1. thermal ALD of TaN on N-terminated ε-TaN(10-11) from Ta(CH3)3Cl2, then N2H4, doses: 10 Pa for 2 s then 100 Pa for 10 s, with 5 s purges: a mean-field microkinetic model on RPBE//rev-vdW-DF2 (worse than guessing on published processes) (remark: this model missed its lab check; the model lacks some of a nitride's states, so a lack of growth may be false; growth from the precursor alone may be false; the model has no sink for the precursor's carbon, so any that stays limits growth; no growth of TaN, with solid C favoured; that may be false, as this functional puts deposition too far uphill) net N growth per cycle at 400 °C 0.016 atoms/nm², net Ta growth per cycle at 400 °C 0.0097 atoms/nm²